Computed values

crystal  space group  case  method  result
TiSn$_2$S$_3$Se$_3$  P3m1, trigonal  +2.4% biaxial strain parallel to (0001), zero out-of-plane strain  r2SCAN+rVV10  hole effective mass m$_h$* harmonically averaged over directions 0.811 m_e
Pd2Co2GeSi3  Pm  -  PBE  atomic volume 13.8 Å³/atom